Simulation summary

1. ZnTiMoO6 (zinc titanium molybdenum oxide) (space group Pbcn), (010) surface plane, slab: large: the study of adsorption in HSE06+D4 (starting from r2SCAN's structures) HSE06-D4 adsorption energy of OH 2.31 eV
2. Ni2PSi (100) surface (space group Pnma): the study of adsorption in HSE06+D4 (starting from r2SCAN's structures) HSE06-D4 adsorption energy of OH -0.49 eV, chlorine adsorption energy E_ads at the HSE06-D4 level -0.61 eV, chlorine adsorption energy minus OH adsorption energy from HSE06 with the D4 dispersion correction -0.12 eV
3. Cr3Mo2O12 (space group Pbcn), (100) surface, slab: large: the study of adsorption in HSE06+D4 (starting from r2SCAN's structures) HSE06-D4 adsorption energy of OH 2.23 eV
4. SrCu2O4 (strontium copper oxide) (space group Cmmm), (021) surface plane: the study of adsorption in HSE06+D4 (starting from r2SCAN's structures) HSE06-D4 adsorption energy of OH 1.93 eV
5. CsNb3O8 (cesium niobium oxide) (space group Pmmn), (001) surface plane: the study of adsorption in HSE06+D4 (starting from r2SCAN's structures) HSE06-D4 adsorption energy of OH 2.50 eV
6. BiFeO3 (bismuth iron oxide) (space group Pcca), (101) surface plane, slab: large: the study of adsorption in HSE06+D4 (starting from r2SCAN's structures) HSE06-D4 adsorption energy of OH 1.33 eV
7. CaCu2O4 (space group Pbcm), (100) surface, slab: large: the study of adsorption in HSE06+D4 (starting from r2SCAN's structures) HSE06-D4 adsorption energy of OH 2.03 eV
8. ilmenite-type MnNiO3 (0001) surface (space group R-3), slab: large: the study of adsorption in HSE06+D4 (starting from r2SCAN's structures) HSE06-D4 adsorption energy of OH 1.27 eV
9. TaVO5 (tantalum vanadium oxide) (space group P4/n), (001) surface plane: the study of adsorption in HSE06+D4 (starting from r2SCAN's structures) HSE06-D4 adsorption energy of OH 2.42 eV
10. O9Rb2Si3Ti (10-10) surface (space group P63/m), slab: large: the study of adsorption in HSE06+D4 (starting from r2SCAN's structures) HSE06-D4 adsorption energy of OH 1.40 eV
11. MnSc2Mo2O12 (space group Pbcn), (100) surface, slab: large: the study of adsorption in HSE06+D4 (starting from r2SCAN's structures) HSE06-D4 adsorption energy of OH 2.16 eV
12. Ca4Ti3O10 (space group P21/c), (100) surface: the study of adsorption in HSE06+D4 (starting from r2SCAN's structures) HSE06-D4 adsorption energy of OH 1.39 eV
13. BiGaO3 (bismuth gallium oxide) (space group Pcca), (010) surface plane, slab: large: the study of adsorption in HSE06+D4 (starting from r2SCAN's structures) HSE06-D4 adsorption energy of OH 2.25 eV
14. Bi2WO6 (bismuth tungsten oxide) (space group P212121), (101) surface plane, slab: large: the study of adsorption in HSE06+D4 (starting from r2SCAN's structures) HSE06-D4 adsorption energy of OH 1.40 eV
15. BiVO4 (space group Pbcn), (010) surface: the study of adsorption in HSE06+D4 (starting from r2SCAN's structures) HSE06-D4 adsorption energy of OH 2.43 eV
16. Bi3O16SnTa3W (100) surface (space group P-1), slab: large: the study of adsorption in HSE06+D4 (starting from r2SCAN's structures) HSE06-D4 adsorption energy of OH 1.53 eV